Calculated properties

Formula & Symmetry & System & Theory & Result \\
\hline
Pb$_3$SSe$_2$ & P$\bar{3}$m1 & - & PET-MAD-S 1.6 (machine-learned potential) & lowest Γ-point phonon frequency excluding acoustic modes (imaginary reported as negative) 39.78 cm^-1 \\
Y4BiTe3 & P2/c & - & DFT-r2SCAN & formation energy from the elements -1.5 eV atom⁻¹ \\
Ba$_2$SiGeTe$_6$ & P$\bar{1}$ & P$\bar{1}$ chemical order, 0% hetero-pairs & SevenNet-l3i5 (machine-learned potential) & formation energy from the elements -0.8 eV atom⁻¹ \\
Ga$_4$In$_3$Sb$_3$As$_4$ & R3m & ε$_{biax}$ = -2% in the (10$\bar{1}$0) plane & PET-MAD-S 1.6 (machine-learned potential) & average volume per atom 27 A^3/atom \\